Calculated properties

the reactant complex of the gas-phase protolysis HfF4 + CH3OH → Hf(CH3O)F3 + HF, singlet
functional: ωB97X-D3(BJ)
ΔS(298 K, 1 bar) relative to separated reactants: -132.3 J/(mol K)
Hirshfeld group charge Q of the atoms originating from the first reactant: -0.26 e

reactant complex of the gas-phase reaction Ru(acac)2(CO) + SiH3OH → RuH(OSiH3)(acac)2(CO), singlet; second reactant: a molecular model of a lone silanol, in its smallest model; surface modeled: silica; acac: acetylacetonate
functional: ωB97X-D3(BJ)
ΔS(298 K, 1 bar) relative to separated reactants: -176.6 J/(mol K)
length of the additional Ru-Si bond between the two reactants: 2.56 Å
Mayer bond order (MBO) of the additional Ru–Si bond linking the reactants: 0.51
length of the additional Ru-H bond between the two reactants: 1.66 Å
Mayer bond order (MBO) of the additional Ru–H bond linking the reactants: 0.45
Hirshfeld group charge Q of the atoms originating from the first reactant: 0.04 e

ligand-transfer intermediate in the gas-phase reaction HfCl4 + AlI3 → HfCl3I + AlClI2, singlet spin state, old bonds retained alongside the new
functional: ωB97X-D3(BJ)
ΔS(298 K, 1 bar) relative to separated reactants: -159.0 J/(mol K)
Hirshfeld group charge Q of the atoms originating from the first reactant: -0.02 e

reactant-side complex (gas-phase ligand exchange, WBr5 + BH3 → WHBr4 + BH2Br), 2S+1 = 2
functional: ωB97X-D3(BJ)
ΔS(298 K, 1 bar) relative to separated reactants: -125.5 J/(mol K)
Hirshfeld group charge Q of the atoms originating from the first reactant: 0.31 e
net spin population on the first reactant fragment: 0.99

reactant complex of the gas-phase abstraction TiCpCl3 + H → TiCpCl2 + HCl, 2S+1 = 2
functional: ωB97X-D3(BJ)
ΔS(298 K, 1 bar) relative to separated reactants: -59.4 J/(mol K)
Hirshfeld group charge Q of the atoms originating from the first reactant: 0.00 e
net spin population on the first reactant fragment: 0.01

reactant complex for the gas-phase reaction of Si(OCH3)3(CH2CH2CH3) with Si(OH)(CH3)(OSiH3)2 to give Si(CH3)(OSiH3)2(OSi(OCH3)2(CH2CH2CH3)) and CH3OH, singlet; second reactant: a molecular model of a silanol beside a methyl; surface modeled: a low-k organosilicate
functional: ωB97X-D3(BJ)
ΔS(298 K, 1 bar) relative to separated reactants: -216.1 J/(mol K)
Hirshfeld group charge Q of the atoms originating from the first reactant: 0.17 e

product complex for the gas-phase abstraction reaction MoOF4 + SiH3 → MoOF3 + SiH3F, 2S+1 = 2
functional: ωB97X-D3(BJ)
ΔS(298 K, 1 bar) relative to separated reactants: -121.3 J/(mol K)
Hirshfeld group charge Q of the atoms originating from the first reactant: -0.29 e
net spin population on the first reactant fragment: 1.00

the product complex of the gas-phase ligand exchange NbI5 + AlH(CH3)2 → NbHI4 + Al(CH3)2I, singlet
functional: ωB97X-D3(BJ)
ΔS(298 K, 1 bar) relative to separated reactants: -178.0 J/(mol K)
length of the additional I-Al bond between the two reactants: 2.64 Å
Mayer bond order (MBO) of the additional I–Al bond linking the reactants: 0.61
Hirshfeld group charge Q of the atoms originating from the first reactant: 0.07 e

the reactant complex of the gas-phase oxidative addition Pt(CH3)2(cod) + HCl → PtH(CH3)2(cod)Cl, singlet; cod: 1,5-cyclooctadiene
functional: ωB97X-D3(BJ)
ΔS(298 K, 1 bar) relative to separated reactants: -125.1 J/(mol K)
Hirshfeld group charge Q of the atoms originating from the first reactant: 0.07 e

the reactant complex of the gas-phase abstraction Ni(tmeda)Cl2 + H → Ni(CH3N(CH3)CH2CHN(CH3)CH3)Cl2 + H2, doublet; tmeda: tetramethylethylenediamine
functional: ωB97X-D3(BJ)
ΔS(298 K, 1 bar) relative to separated reactants: -115.7 J/(mol K)
length of the additional Ni-H bond between the two reactants: 1.41 Å
Mayer bond order (MBO) of the additional Ni–H bond linking the reactants: 0.80
Hirshfeld group charge Q of the atoms originating from the first reactant: -0.02 e
net spin population on the first reactant fragment: 1.10

the product complex of the gas-phase protolysis Cu(Me-amd) + HI → CuI + HMe-amd, singlet; HMe-amd: N,N'-dimethylacetamidine, Me-amd: N,N'-dimethylacetamidinate
functional: ωB97X-D3(BJ)
ΔS(298 K, 1 bar) relative to separated reactants: -151.7 J/(mol K)
Hirshfeld group charge Q of the atoms originating from the first reactant: 0.32 e

Al(CH3)3···cyclo[OSiH2OSiH2OSiH2] reactant complex leading to Al(OSiH2OSiH2OSiH2CH3)(CH3)2 in the gas phase, singlet; second reactant: a molecular model of a siloxane ring of three Si; surface modeled: silica
functional: ωB97X-D3(BJ)
ΔS(298 K, 1 bar) relative to separated reactants: -168.1 J/(mol K)
Hirshfeld group charge Q of the atoms originating from the first reactant: -0.21 e

reactant complex of the gas-phase reaction Mo(cyclo[CH2CHCHCHCHCHCH])(CO)2 + cyclo[NHSiH2NHSiH2] → MoH(cyclo[CH2CHCHCHCHCHCH])(cyclo[NSiH2NHSiH2])(CO)2, singlet; second reactant: a molecular model of a silazane ring of two Si; surface modeled: silicon nitride
functional: ωB97X-D3(BJ)
remark: a structure keeps a stray imaginary mode
ΔS(298 K, 1 bar) relative to separated reactants: -180.8 J/(mol K)

pre-reaction complex of the gas-phase oxidative addition RhCl(CO) + Si2H6 → Rh(SiH3)2Cl(CO), S = 1
functional: ωB97X-D3(BJ)
ΔS(298 K, 1 bar) relative to separated reactants: -144.6 J/(mol K)
length of the additional Rh-H bond between the two reactants: 1.92 Å
Mayer bond order (MBO) of the additional Rh–H bond linking the reactants: 0.27
Hirshfeld group charge Q of the atoms originating from the first reactant: -0.06 e
net spin population on the first reactant fragment: 1.76

initial complex formed between MoO2I2 and CH3OH in the gas phase before protolytic cleavage to MoO2(CH3O)I and HI, multiplicity = 1
functional: ωB97X-D3(BJ)
ΔS(298 K, 1 bar) relative to separated reactants: -152.6 J/(mol K)
Hirshfeld group charge Q of the atoms originating from the first reactant: -0.13 e

the product complex of the gas-phase protolysis Ir(EtCp)(chd) + CH3OH → Ir(CH3O)(chd) + EtCpH, singlet; EtCpH: 1-ethylcyclopentadiene, chd: 1,3-cyclohexadiene
functional: ωB97X-D3(BJ)
ΔS(298 K, 1 bar) relative to separated reactants: -164.0 J/(mol K)
Hirshfeld group charge Q of the atoms originating from the first reactant: 0.19 e

reactant-side complex along the gas-phase abstraction path from CoCl2 + SiH3 to CoCl + SiH3Cl, S = 1
functional: ωB97X-D3(BJ)
ΔS(298 K, 1 bar) relative to separated reactants: -131.3 J/(mol K)
length of the additional Co-Si bond between the two reactants: 2.34 Å
Mayer bond order (MBO) of the additional Co–Si bond linking the reactants: 0.70
Hirshfeld group charge Q of the atoms originating from the first reactant: -0.14 e
net spin population on the first reactant fragment: 2.18

the product complex of the gas-phase ligand exchange WF6 + AlH(CH3)2 → WHF5 + Al(CH3)2F, singlet
functional: ωB97X-D3(BJ)
ΔS(298 K, 1 bar) relative to separated reactants: -163.0 J/(mol K)
length of the additional F-Al bond between the two reactants: 1.85 Å
Mayer bond order (MBO) of the additional F–Al bond linking the reactants: 0.52
Hirshfeld group charge Q of the atoms originating from the first reactant: -0.13 e

entrance-channel complex for gas-phase formation of MoO(SiClF2)Cl3 from MoOCl4 and SiF2 by insertion, multiplicity = 1
functional: ωB97X-D3(BJ)
ΔS(298 K, 1 bar) relative to separated reactants: -152.5 J/(mol K)
length of the additional Mo-F bond between the two reactants: 2.40 Å
Mayer bond order (MBO) of the additional Mo–F bond linking the reactants: 0.19
Hirshfeld group charge Q of the atoms originating from the first reactant: 0.11 e

post-reactive complex for Rh(CH2CHCH2)3 + BH3 → RhH(CH2CHCH2)2 + BH2CH2CHCH2 (ligand exchange, gas phase), multiplicity = 1
functional: ωB97X-D3(BJ)
ΔS(298 K, 1 bar) relative to separated reactants: -139.5 J/(mol K)
length of the additional Rh-B bond between the two reactants: 2.22 Å
Mayer bond order (MBO) of the additional Rh–B bond linking the reactants: 0.37
length of the additional Rh-H bond between the two reactants: 1.77 Å
Mayer bond order (MBO) of the additional Rh–H bond linking the reactants: 0.32
Hirshfeld group charge Q of the atoms originating from the first reactant: 0.24 e

reactant complex of the gas-phase protolysis Ir(MeCp)(cod) + HCl → Ir(cod)Cl + MeCpH, singlet; MeCpH: 1-methylcyclopentadiene, cod: 1,5-cyclooctadiene
functional: ωB97X-D3(BJ)
ΔS(298 K, 1 bar) relative to separated reactants: -138.3 J/(mol K)
Hirshfeld group charge Q of the atoms originating from the first reactant: 0.06 e

reactant-side complex along the gas-phase abstraction path from RuOF4 + CH3 to RuOF3 + CH3F, 2S+1 = 2
functional: ωB97X-D3(BJ)
ΔS(298 K, 1 bar) relative to separated reactants: -100.6 J/(mol K)
length of the additional Ru-C bond between the two reactants: 2.86 Å
Mayer bond order (MBO) of the additional Ru–C bond linking the reactants: 0.27
Hirshfeld group charge Q of the atoms originating from the first reactant: -0.07 e
net spin population on the first reactant fragment: 0.16

the reactant complex of the gas-phase reaction MoOF4 + Si(NH2)(OSiH3)3 → MoO(NHSi(OSiH3)3)F3 + HF, singlet; second reactant: a molecular model of an amino group on oxide; surface modeled: silicon oxynitride
functional: ωB97X-D3(BJ)
ΔS(298 K, 1 bar) relative to separated reactants: -188.3 J/(mol K)
Hirshfeld group charge Q of the atoms originating from the first reactant: -0.08 e

reactant-complex minimum on the gas-phase potential energy surface for MoF6 + Si(NH2)(OSiH3)3 → Mo(NH2)F5 + SiF(OSiH3)3, singlet; second reactant: a molecular model of an amino group on oxide; surface modeled: silicon oxynitride
functional: ωB97X-D3(BJ)
ΔS(298 K, 1 bar) relative to separated reactants: -195.0 J/(mol K)
Hirshfeld group charge Q of the atoms originating from the first reactant: -0.16 e